| Compound | Space group | Functional | Remark | Mixing enthalpy with respect to P-4m2 La2Pd4AgGa3 and P-4m2 La2Pt4AgGa3 [meV/atom] |
|---|---|---|---|---|
| La2Pd2Pt2AgGa3 | I212121 | optB88-vdW | doubtful: it includes the strain energy of another functional's geometry | -6.844 |
| La4PdPt7Ag2Ga6 | I-42m | HSE06 | doubtful: it includes the strain energy of another functional's geometry | -3.045 |